Simulation summary

Calculations on orthorhombic MoPt2Si3 (Pmc21) with GGA-PBEsol yield a density of states N(E) averaged over approximately E_F ± 0.4 eV of 0.211 states/eV per atom.
Calculations on trigonal Au3Cu5Sb8 (P-3m1) with PW91 yield a density of states N(E) averaged over approximately E_F ± 0.4 eV of 0.426 states/eV per atom.
Calculations on tetragonal La3FeAl2O9 (P4/mmm) with revPBE yield a density of states N(E) averaged over approximately E_F ± 0.4 eV of 0.186 states/eV per atom and a spin polarisation of the electronic states near the Fermi level of -58.54 %.
With r²SCAN, we obtain for CaNi2O4 (Cmcm) a density of states N(E) averaged over approximately E_F ± 0.4 eV of 0.259 states/eV per atom, a spin polarisation of the electronic states near the Fermi level of 81.75 % and a maximum spin magnetic moment on a single atom of 0.971 μB.
Calculations on RuCo3PdSi10 (Imm2) with GGA-PBEsol yield a density of states N(E) averaged over approximately E_F ± 0.4 eV of 0.379 states/eV per atom.
Calculations on trigonal ZrNb5CN5 (P3m1) (+1% [11-20] uniaxial strain) with r²SCAN yield a density of states N(E) averaged over approximately E_F ± 0.4 eV of 0.263 states/eV per atom, an elastic strain energy of 1.416 meV per atom and a stress along the uniaxial loading direction (positive for tension) of 4.482 GPa.
With LDA, we obtain for AlBSb2 (Amm2) (remark: doubtful) a density of states N(E) averaged over approximately E_F ± 0.4 eV of 0.321 states/eV per atom.
Calculations on cubic titanium monophosphide (TiP) (Fm-3m) (initial structure: rock salt) with AM05 yield a density of states N(E) averaged over approximately E_F ± 0.4 eV of 0.615 states/eV per atom.